We ran HSE06 on interstitial Ta in monoclinic HfO2 (P21/c) (charge -2, spin 1/2, about C1 symmetry, nucleus: Hf with 7 O at 2.11 to 2.27 Å, 3.23 Å from the atom with the most spin) (remark: hardly checked against measurements for such a metal; this charge is never the stable one; the orbital term is left out, and may be large; the isotropic part lacks core polarization) and found that its ¹⁷⁷Hf Fermi contact hyperfine interaction is 1.47 MHz and its b(¹⁷⁷Hf) in A∥ = a + 2b is 4.06 MHz.